DFT results

At the one-shot HSE06 on r2SCAN+rVV10 orbitals and geometries level, a vacuum-separated Hf₀.₅Zr₀.₅O₂ (100) slab containing 5 cation planes and constructed from the tetragonal structure (space group P42/nmc) (Miller indices referred to a 3.6 × 3.6 × 5.2 Å cell, alternating Hf and Zr planes, clean surface) (remark: not checked against measurements) shows a surface energy (mean of both faces) of 1.55 J/m2, an energy relative to the bulk monoclinic (P21/c) phase of 845.3 meV per cation and an energy of the crystal that it was cut from relative to the bulk monoclinic (P21/c) phase of 125.5 meV per cation.
According to PBEsol on r2SCAN+rVV10 geometries, a free-standing ZrO₂ slab (parent phase: polar orthorhombic Pca21, orientation: (101), cation layers: 8) (c-axis polarization, per 37 Å² cell: 1 extra Cl⁻ on the positive side, 1 extra H⁺ on the negative side) (remark: not checked against measurements) has a surface energy (mean of both faces, relative to the crystal and free HCl at 0 K) of 1.06 J/m2, an energy relative to the bulk monoclinic (P21/c) phase and free HCl at 0 K of 359.3 meV per cation, an energy of the crystal that it was cut from relative to the bulk monoclinic (P21/c) phase of 52.3 meV per cation and an energy change from the bare film (per pair of charges put on the faces, taking up HCl, negative if favorable) of -3.344 eV.
At the PBEsol on r2SCAN+rVV10 geometries level, a vacuum-separated HfO₂ (001) slab containing 2 cation planes and constructed from the tetragonal structure (space group P42/nmc) (indexed using lattice constants 3.6 × 3.6 × 5.2 Å, uncoated, symmetry-restricted variable-cell relaxation in plane, as-cut area basis) (remark: not checked against measurements; keeps its phase only while its symmetry is held) shows a surface energy (mean of both faces) of 0.72 J/m2, an energy relative to the bulk monoclinic (P21/c) phase of 704.9 meV per cation and a magnitude of the difference between its faces' vacuum levels of 0.00 eV.